Calculated properties

r2SCANh predicts that cubic Si27As4 [No. 217] has a magnetization M of 0.00 μ_B/atom.
DFT (r2SCAN) gives monoclinic Zn15In2P12 [No. 15] a magnetization M of 0.00 μ_B/atom.
HSE06+D3 predicts that InSiTe3 [R-3] has a magnetization M of 0.00 μ_B/atom.
DFT (r2SCAN) gives Lu4Cu3ZnSn4 [P3m1] a magnetization M of 0.00 μ_B/atom.
DFT (r2SCAN) gives hexagonal LaSbSiO6 [No. 188] a magnetization M of 0.00 μ_B/atom.
DFT (PBEsol) gives trigonal PbNb6S8 [No. 147] a magnetization M of 0.00 μ_B/atom.
r2SCAN+rVV10 predicts that monoclinic Sr2Hf2(O2)F10 [No. 12] has a magnetization M of 0.00 μ_B/atom.
DFT (r2SCAN) predicts that tetragonal ordered BeTe0.8S0.2 [No. 82] has a magnetization M of 0.00 μ_B/atom.
r2SCAN+U gives triclinic NdCr19O48 [No. 1] (remark: 4f moments left out) a magnetization M of 0.04 μ_B/atom.
r2SCAN+rVV10 predicts that rhombohedral magnesium thioaluminate [No. 166] has a magnetization M of 0.00 μ_B/atom.
DFT (r2SCAN) gives tetragonal Li4ON2 [No. 123] a magnetization M of 0.00 μ_B/atom.
DFT (r2SCAN) predicts that tetragonal OsBeSi [No. 107] has a magnetization M of 0.00 μ_B/atom.
hybrid DFT (HSE06) gives trigonal Mg2GaAl3C4 [No. 164] a magnetization M of 0.00 μ_B/atom.
hybrid DFT (HSE06) gives monoclinic Ta7O16(BO3) [No. 6] a magnetization M of 0.00 μ_B/atom.
r2SCAN+rVV10 predicts that CsLiBe2I3BrCl2 [P1] has a magnetization M of 0.00 μ_B/atom.
r2SCAN+rVV10 gives Na4In3AlTe8 [P-4] a magnetization M of 0.00 μ_B/atom.
DFT (r2SCAN) predicts that β-aluminum titanate has a magnetization M of 0.00 μ_B/atom.
r2SCAN+D4 predicts that monoclinic Pt4HfS6 [No. 12] has a magnetization M of 0.00 μ_B/atom.
r2SCAN+rVV10 gives triclinic LiZn3AlO8H8Br4Cl2 [No. 1] a magnetization M of 0.00 μ_B/atom.
r2SCAN+rVV10 predicts that ZrAu3 [Pmmn] has a magnetization M of 0.00 μ_B/atom.
r2SCAN+U predicts that tetragonal Ba2TaVO6 [No. 139] has a magnetization M of 0.00 μ_B/atom.
r2SCAN+U predicts that Pb3Mg2GeV2O12 [I41/acd] has a magnetization M of 0.00 μ_B/atom.
B3LYP predicts that rhombohedral ordered Sn0.25Ge0.75Se [No. 146] has a magnetization M of 0.00 μ_B/atom.
DFT (r2SCAN) gives CuTi6NbN8 [Fm-3m] a magnetization M of 0.00 μ_B/atom.
DFT (r2SCAN) predicts that TlLa2NbMo2O12 [P4/nbm] has a magnetization M of 0.00 μ_B/atom.
r2SCAN+U predicts that CrThAsO6 [P-31c] has a magnetization M of 0.00 μ_B/atom.
DFT (PBEsol) gives tetragonal PaSn4 [No. 123] a magnetization M of 0.00 μ_B/atom.
DFT (r2SCAN) gives tetragonal SrPbMgMoO6 [No. 82] a magnetization M of 0.00 μ_B/atom.
r2SCAN+U predicts that CaPbFeNbO6 [R3] has a magnetization M of 0.00 μ_B/atom.
r2SCAN+rVV10 predicts that tetragonal Be5PoTe4 [No. 82] has a magnetization M of 0.00 μ_B/atom.
DFT (r2SCAN) gives orthorhombic HfTi3Sn6O20 [No. 65] a magnetization M of 0.00 μ_B/atom.
DFT (r2SCAN) predicts that cubic LuMgZn2 [No. 225] has a magnetization M of 0.00 μ_B/atom.